When the crystalline ScTiN2/HfO2 interface, with 4.5 O/nm² at the interface is calculated with r2SCAN (remark: a learned potential made the glass; this method failed its lab check), the eWF is 5.061 eV.